DFT results

crystal  space group  case  method  remark  result
La2Ni2Zn  Immm  structure optimized with r2SCAN, axes chosen so that c > b > a  DFT-r2SCAN  -  Sharvin conductance per unit area through the (111) plane 0.504 ×10¹⁵ S/m²
TiN (titanium nitride)  Fm-3m  self-supporting film (orientation (110), thickness 2.99 nm), 20 monolayers  PBEsol on rescaled r²SCAN geometries  -  density of states at the Fermi level 0.417 states/(eV atom)
zinc-doped wurtzite BeO (8.33% of cation sites)  -  cell and ions relaxed to zero stress, single Be44Zn4O48 SQS cell  r²SCAN+rVV10  not checked against measurements  ε11^S (static, ⊥ c) 7.05; ε33^S (static) 7.86; basal-plane high-frequency permittivity ε∞,11, 3 ∥ c 3.05; high-frequency relative permittivity ε∞ along c 3.10
Mg/Ta co-substituted wurtzite AlN with cation-site fractions of 25% Mg and 12.5% Ta  -  (0001) thin film under -2% biaxial strain, one quasirandom Al30Mg12Ta6N48 supercell, monodomain state  DFT-PBEsol  the same calculation in r2SCAN+rVV10 missed its lab check  clamped-film piezoelectric coefficient d33,f along the film normal 5.92 pm/V
aqueous conversion of C6H8NO6⁻ (singlet, protonated at amine N and carboxyl O) to C6H8NO6⁻ (singlet, closed by a hydrogen bond from an acidic OH to another of its oxygens, protonated at carboxyl O ×2)  -  ligand, in any protonation state: nitrilotriacetate  PBE0-D3(BJ)/SMD//B3LYP-D4 with no outer waters  not checked against measurements  standard-state Gibbs free energy change (25 °C) -8.7 kJ/mol
gas-phase CoOCl fragmenting into CoCl and atomic oxygen  -  -  CCSD(T)//ωB97X-D3(BJ)  not checked against measurements; some of this molecule's thresholds have a large triples correction; spin-contaminated  dissociation energy at 0 K 4.57 eV
3C-silicon carbide  F-43m  Nb substituting for C, atoms exchanged with reservoirs of the pure elements  DFT-HSE06  a hybrid suits this metal reservoir poorly; not checked against measurements  energy of defect formation with the Fermi level at the gap centre 7.36 eV; lowest-formation-energy charge state at midgap 1 e; E_f(q = +3, EF = E_VBM) 4.93 eV; E_f(q = +2, EF = E_VBM) 5.51 eV; E_f(q = +1, EF = E_VBM) 6.24 eV
amorphous HfO2 with 6.7 OH/nm²  -  reaction O-H* + MoO2Cl2 → O-MoO2Cl* + HCl at a full inhibitor layer of butylphosphonic acid (bound by BuPO3H2 + OH* → PC4H10O3* + H2O; 3.3 per nm²), lateral cell area: 1.19 nm²  r²SCAN+rVV10  one patch of a glass that a learned potential made  Bader partial charge on the reacting O atom in the transition-state structure -1.24 e; Bader partial charge on the reacting H atom in the transition-state structure 0.36 e; Bader partial charge on the reacting Mo atom in the transition-state structure 2.63 e; Bader partial charge on the reacting Cl atom in the transition-state structure -0.35 e
aqueous-phase reaction of Ta(O)(OH)2(OTa(O)(OH)2) with H2O to give two molecules of Ta(O)(OH)3  -  1 molar in pure water, molecules treated as undissociated, explicit solvent omitted  ωB97M-V/C-PCM//B3LYP-D4  checked against only a few measurements  Gibbs free energy of reaction at 25 °C 5.5 kJ/mol
HfO2 in the tetragonal P42/nmc structure with Gd replacing 6.25% of the cations, charge-balanced by vacancies on 1.56% of the O sites  -  cell and ions relaxed to zero stress, single Hf30Gd2O63 SQS cell  DFT-PBEsol  not checked against measurements  minimum pseudocubic lattice parameter 5.067 Å; length of the middle pseudocubic axis 5.079 Å; longest pseudocubic lattice parameter 5.147 Å
anatase TiO2 with 1 La for Ti and 1 F for O in 16 formula units  -  lowest arrangement found, stress-free, space group Pm, the ideal anatase cell's axes a ≤ b  DFT-PBEsol  not checked against measurements; the cell is polar, so this may be a frozen ferroelectric's response; includes local shifts around the defects  P_ion (formal charges) 2.9 μC/cm²
CoSi2 (cobalt disilicide)  Fm-3m  cubic fluorite phase, [110] tensile loading, zero lateral and shear stresses  DFT-r2SCAN  past the first instability in r2SCAN  frequency of the softest non-translational phonon mode in a small supercell under 15% tensile strain (negative values denote imaginary modes) -0.53 THz
V_O with added S near the a-SiO2/a-InGaZnO4 interface (model 2)  -  d_int = 1.3 Å (in a-InGaZnO4, from interface #2)  TASK  one site in one model; the glass itself may hold the carrier; includes a wider rearrangement of the stack; an unsure charge correction; its depth differs with its charge; the same calculation in HSE06 missed its lab check  +4/+2 trap level above the valence band edge of amorphous InGaZnO4 0.76 eV
gaseous NbCl5(AsH3)  -  -  PBE0-D3(BJ)  -  permanent dipole moment 3.25 D; HOMO level -8.50 eV; calculated ε_LUMO − ε_HOMO 4.57 eV; vibrational zero-point energy 81.8 kJ/mol; standard molar entropy S°_m(298 K) 467 J/(mol K); harmonic wavenumber of the most intense infrared absorption 388 cm⁻¹
elementary step NH3* + F* → NH2* + HF* on Co(0001)  -  -  rev-vdW-DF2  not checked against measurements  ΔE_rxn (species adsorbed separately) 0.82 eV
reaction intermediate of TaF5 + AlI3 → TaF4I + AlFI2 (ligand exchange, gas phase)  -  on the singlet surface, new bonds made with the old ones still present  r²SCAN-D4//ωB97X-D3(BJ)  not checked against measurements  enthalpy change from the free reactants at 298 K -103.2 kJ/mol
amorphous In-Zn-O with In:Zn = 1:5  -  O atom (bonded to 1 In and 4 Zn; 2.95 Å from the defect) at interstitial H (charge -1; as a hydroxyl; nearest metals Zn at 2.3 Å, Zn at 2.3 Å, In at 2.5 Å, Zn at 2.6 Å and Zn at 2.6 Å)  LAK on r²SCAN geometries  such values missed their lab check; a learned potential made the glass; it may ionize in a larger cell; metals trap two of the electrons, and in HSE06 such forms are almost never as stable as charge +1; includes a lasting rearrangement of the glass; the sign means little, as η is near 1  ¹⁷O NMR quadrupolar coupling parameter C_Q -1.46 MHz
amorphous InGaZnO4 of low density (4.75 g/cm³)  -  O atom (bonded to 1 In, 1 Ga and 1 Zn; 3.89 Å from the defect) at interstitial H (charge -1; as a hydroxyl; nearest metals Zn at 2.4 Å, In at 2.7 Å, In at 2.8 Å, Zn at 2.9 Å and In at 2.9 Å)  DFT-r2SCAN  not checked against measurements; a learned potential made the glass; metals trap two of the electrons, and in HSE06 such forms are almost never as stable as charge +1; includes a lasting rearrangement of the glass; without the cell's charged background, about 0.2 eV higher per unit of positive charge; with the core hole its sign may differ  O 1s binding energy shift in the initial-state approximation, relative to the O mean in the pristine film -0.05 eV; change in the atom's initial-state O 1s binding energy on introducing the defect 0.42 eV
gas-phase PO(OH) fragmenting into P(OH) and atomic oxygen  -  -  r²SCAN-D4//ωB97X-D3(BJ)  not checked against measurements  dissociation energy at 0 K 6.97 eV
Si at an Ti site in a-Ti47N33O20  -  avg. over sites  DFT-r2SCAN  not checked against measurements; a learned potential made the glass  E_sub (vs. bulk Si and bulk Ti) 3.24 eV
polar orthorhombic (Pca21) ZrO2 with Y on 6.25% of the cation sites and compensating vacancies on 1.56% of the O sites  -  (001) epitaxial film, biaxial strain of +2%, alloy modelled by one Zr30Y2O63 SQS, spatially uniform switching where the spacer layers turn polar and the polar layers turn into spacers  r²SCAN+rVV10  -  mean anion–cation relative displacement 0.480 Å; effective charge of an anion over its travel -1.88 e
free-standing monolayer 1T-HfS2  -  -  r²SCAN+rVV10  such values missed their lab check  VBM relative to the vacuum level -6.71 eV
C (carbon)  Fd-3m  tensile axis ∥ [210], all other σij = 0  DFT-r2SCAN  -  true stress σ at a tensile strain of 1% 11.3 GPa; true stress σ at a tensile strain of 2.5% 27.2 GPa; true stress σ at a tensile strain of 5% 51.2 GPa; true stress σ at a tensile strain of 7.5% 71.8 GPa; true stress σ at a tensile strain of 10% 89.1 GPa; true stress σ at a tensile strain of 12.5% 103.1 GPa
gaseous As(OMe)⁻  -  doublet, anion of: methoxoarsenic  ωB97X-D3(BJ)  -  internuclear separation R(As–O) 1.861 Å
a-InGaZnO (In:Ga:Zn = 1:3:2)  -  Zn atom (bonded to 4 O; 2.54 Å from the defect) at interstitial H (charge -1; as a hydroxyl; nearest metals Ga at 2.4 Å, Zn at 2.5 Å, Zn at 2.5 Å, Zn at 2.7 Å and Ga at 2.7 Å)  DFT-r2SCAN  such values missed their lab check; a learned potential made the glass; metals trap two of the electrons, and in HSE06 such forms are almost never as stable as charge +1; includes a lasting rearrangement of the glass  C_Q(⁶⁷Zn) 23.6 MHz; electric field gradient asymmetry parameter 0.89
WC (tungsten carbide)  P-6m2  Ni diffusion via vacancies, W-site substitutional–vacancy pair, vacancy also on the W site  HSE06 on r²SCAN geometries  not checked against measurements; a hybrid on so coarse a k-mesh is unreliable in a metal; activation energies built on it missed their lab check  in-plane migration barrier, (001) plane 3.63 eV
gas-phase dissociative ionization e⁻ + SiF3(NEtMe) → SiF3 + NEtMe⁺ (rearranged) + 2 e⁻  -  -  r²SCAN-D4//ωB97X-D3(BJ)  not checked against measurements  thermodynamic threshold energy at 0 K 9.52 eV
MoCp(CO)2(NO) adsorbed on Mo(110) precovered with 9.1 NH per nm²  -  1.75 nm² cell  r²SCAN+rVV10//rev-vdW-DF2  the same calculation in rev-vdW-DF2 missed its lab check on clean surfaces; an adsorbed state may be short-lived; it may split as it lands  adsorption energy difference from the bare surface (positive if weaker) 0.84 eV
α-cristobalite SiO2(101) with 4.9 single silanols per nm²  -  ordered monolayer of the silanetriol C11H26O4Si (O-H* + R-Si(OH)3 → O-Si(OH)2R* + H2O, R = 11-hydroxyundecyl)  r²SCAN+rVV10 on rev-vdW-DF2 geometries  not checked against measurements; the silanes aren't cross-linked; a small difference, which magnifies errors  grafting energy per additional molecule between grafting densities of 2.45 and 4.90 nm⁻² (negative = favourable) -1.8 eV
ZB indium arsenide  -  Fe substituting for In, 1×10^20 uncharged defects per cm³, each with 5 unpaired electrons  HSE06 (partly with r²SCAN force constants) + T-matrix and Boltzmann transport  the same calculation in r2SCAN missed its lab check; leaves out scattering by the defect's spin or reorientation  average phonon-defect relaxation rate 1/τ at 0.5 THz, force-constant change only 0.041 ns⁻¹; average phonon-defect relaxation rate 1/τ at 1 THz, force-constant change only 0.98 ns⁻¹; average phonon-defect relaxation rate 1/τ at 1.5 THz, force-constant change only 8.1 ns⁻¹; average phonon-defect relaxation rate 1/τ at 2 THz, force-constant change only 36 ns⁻¹
H-Si(100) (2×1, singly terminated dimer atoms) relative to a-SiO2 at a surface OH coverage of 4.1 nm⁻²  -  initial uptake of MoCl5 after the inhibitor butylphosphonic acid (100 Pa; a layer with a one-molecule gap in each cell wherever it stays), precursor partial pressure 10 Pa  transition-state theory on optB88-vdW//r²SCAN+rVV10 (no better than guessing on published processes)  r2SCAN+rVV10 missed its lab check on sticking probabilities; first steps on ideal surfaces, not a film's selectivity; one patch of a glass that a learned potential made; the slab has a lower form; this approach missed its lab check on selectivity  common logarithm of the H-terminated Si to SiO2 uptake-rate ratio at T = 250 °C -4.0; common logarithm of the H-terminated Si to SiO2 uptake-rate ratio at T = 400 °C -4.0; common logarithm of the H-terminated Si to SiO2 uptake-rate ratio at T = 550 °C -3.9
bare Ru(0001)  -  reaction [C6H5N]H* + Ti(NMe2)4 → [C6H5N]Ti(NMe2)3* + HNMe2 (Ti(NMe2)4 = tetrakis(dimethylamido)titanium) at a full inhibitor layer of aniline (bound by aniline → C6H6N* + ½ H2; 1.9 per nm²), 1.57 nm² cell, gas at 10 Pa  transition-state theory on rev-vdW-DF2//r²SCAN+rVV10  not checked against measurements; with estimated vibrations  log₁₀ of the net reaction rate per surface site (s⁻¹) at 150 °C, side reactions ignored -2.9; log₁₀ of the net reaction rate per surface site (s⁻¹) at 250 °C, side reactions ignored -3.6; log₁₀ of the net reaction rate per surface site (s⁻¹) at 350 °C, side reactions ignored -4.1